First-principles data

We ran DFT (LDA) on La3N2S [C2/m] and found that its density of states within about 0.4 eV of the Fermi energy is 0.207 states/eV per atom.
We ran RS-DDH on YSc2In3N6 [P-3m1] and found that its computed electronic band gap is 1.6 eV.
We ran r2SCAN+SOC on La2Ge2Se [R-3m] (on the lattice of La2Ge2Te) and found that its density of states within about 0.2 eV of the Fermi energy is 0.378 states/eV per atom.
When Ni3In2Se2 [R-3m] is calculated with DFT (LDA), the density of states within about 0.2 eV of the Fermi energy is 0.562 states/eV per atom.
We ran DFT (PBEsol) on CaPdSi [P4/nmm] and found that its stiffness matrix element C33 is 109.8 GPa, its stiffness matrix element C44 is 37.50 GPa, its Drude plasma energy ħω_p averaged over directions is 4.532 eV, its ωp (basal plane) is 5.130 eV, its Drude plasma energy ħω_p along the c axis is 2.997 eV and its product of resistivity and electron mean free path, averaged over directions is 12.61 10⁻¹⁶ Ω m².
When LaTi2In3 [P4/mmm] is calculated with PBEsol+DMFT, the maximum dynamically screened moment of a d shell in the paramagnetic state is 0.549 μ_B, the maximum equal-time d-shell moment is 1.756 μ_B and the quasiparticle mass renormalisation is 1.367.
We ran DFT (r2SCAN) on A15 Mo3Ga and found that its density of states within about 0.4 eV of the Fermi energy is 0.417 states/eV per atom, its shear modulus (VRH average) is 126.6 GPa, its Young's modulus (Voigt–Reuss–Hill average) is 323.9 GPa, its stiffness matrix element C11 is 453.8 GPa, its stiffness matrix element C12 is 140.0 GPa and its stiffness matrix element C44 is 109.6 GPa.
When CdPtNiZn [I-4m2] is calculated with hybrid DFT (HSE06) (remark: doubtful: it includes the strain energy of another functional's geometry), the heat of formation is -0.3 eV per atom.